First-principles data

* monoclinic (P21/c) ZrO2 with Y on 12.5% of the cation sites and compensating vacancies on 3.12% of the O sites, with the dopants clustered on neighbouring sites, Zr28Y4O62 cell at its equilibrium lattice parameters: HSE06 on r2SCAN+rVV10 geometries (remark: not checked against measurements) calculated E_gap (counting any defect levels) 5.12 eV
* an antiparallel bilayer of HfS2 in AbC AcB stacking, at +2% biaxial strain, sites lettered from the bottom, anions in capitals: HSE06 on r2SCAN+rVV10 geometries (remark: not checked against measurements) calculated E_gap 2.29 eV
* Dy-doped zinc-blende AlN (16.7% of cations replaced), zero pressure, one Al40Dy8N48 SQS: HSE06 on r2SCAN+rVV10 geometries (remark: this method missed its lab check; 4f levels left out) calculated E_gap (counting any defect levels) 4.05 eV
* 5-layer stack of WSe2 in AbA BaB AcA CaC AcA stacking, atomic planes listed from the bottom, A/B/C for anions and a/b/c for cations: HSE06 on r2SCAN+rVV10 geometries (remark: not checked against measurements) calculated E_gap 1.62 eV
* Gd-substituted polar orthorhombic ZrO2 with Gd on 6.25% of cation sites and 1.56% of the O sites vacant to compensate it, zero pressure, one Zr30Gd2O63 SQS: HSE06 (remark: not checked against measurements; 4f levels left out) calculated E_gap (counting any defect levels) 5.13 eV
* rutile-structured TiO2 with Ti-site co-substitution of 1 Al and 1 Ta per 8-f.u. supercell, most energetically favorable configuration examined, (101) film epitaxially constrained to the SnO2 lattice, symmetry P1: HSE06 on r2SCAN+rVV10 geometries (remark: not checked against measurements; for one orientation of the dopants) calculated E_gap 3.68 eV
* HfO2 in the antipolar Pbca structure, dual-substituted on the cation sublattice with 6.25% In and 6.25% Ta, zero pressure, one Hf28In2Ta2O64 SQS: HSE06 on r2SCAN+rVV10 geometries (remark: not checked against measurements) calculated E_gap (counting any defect levels) 5.41 eV
* wurtzite GaN with Gd on 4.17% of the cation sites, stress-free, one quasi-random Ga46Gd2N48 cell: HSE06 on r2SCAN+rVV10 geometries (remark: this method missed its lab check; 4f levels left out) calculated E_gap (counting any defect levels) 3.24 eV
* rhombohedral-stacked bilayer BN (Ab Bc from bottom to top), out-of-plane pressure of 0.5 GPa, stacking labeled bottom to top, anions in uppercase: HSE06 on r2SCAN+rVV10 geometries (remark: not checked against measurements; the conduction edge is a shallow state that may depend on the vacuum's width) calculated E_gap 5.76 eV
* wurtzite Al0.75Sc0.25N doped with Zn on 6.25% of cation sites and charge-compensated by vacancies on 2.08% of the N sites, zero pressure, one Al33Sc12Zn3N47 SQS: HSE06 on r2SCAN+rVV10 geometries (remark: this method missed its lab check) calculated E_gap (counting any defect levels) 2.75 eV
* P42/nmc tetragonal ZrO2 containing 6.25% germanium on the metal sites, in-plane lattice fixed to the polar phase's (111) plane at -3% biaxial strain, most stable orientation of this phase, one Zr30Ge2O64 special quasirandom structure: HSE06 on r2SCAN+rVV10 geometries (remark: not checked against measurements; the tetragonal cell is distorted, and is tetragonal only on average) calculated E_gap (counting any defect levels) 5.78 eV
* tetragonal (P42/nmc) ZrO2 with Al on 12.5% of the cation sites and compensating vacancies on 3.12% of the O sites, with the dopants filling adjacent cation planes in turn, normal to the polar phase's a axis, Zr28Al4O62 cell at its equilibrium lattice parameters: HSE06 (remark: not checked against measurements; the tetragonal cell is distorted, and is tetragonal only on average) calculated E_gap (counting any defect levels) 5.55 eV
* polar o-phase of HfO2 (Pca2_1) with Si substituting 6.25% of the cations and 3.12% of the O sites left vacant without charge compensation, zero pressure, one Hf30Si2O62 SQS: HSE06 on r2SCAN+rVV10 geometries (remark: not checked against measurements) calculated E_gap (counting any defect levels) 2.28 eV
* rutile TiO2 with 2 Al_Ti and 1 V_O per 16-f.u. cell, (110) film, biaxial strain ε = +2%, minimum-energy configuration among those sampled, Cm space group: LDA (remark: not checked against measurements; the rutile cell can't hold a distortion that may lower it; for one orientation of the dopants) calculated E_gap 1.90 eV
* Al-substituted polar orthorhombic ZrO2 with Al on 18.8% of cation sites and 4.69% of the O sites vacant to compensate it, zero pressure, one Zr26Al6O61 SQS: r2SCAN (remark: not checked against measurements; the polar phase is strongly distorted) calculated E_gap (counting any defect levels) 4.05 eV
* polar orthorhombic (Pca21) Hf0.5Zr0.5O2, (101) film at 0% biaxial strain, one quasi-random Hf16Zr16O64 cell: HSE06 on r2SCAN+rVV10 geometries (remark: not checked against measurements) calculated E_gap 5.72 eV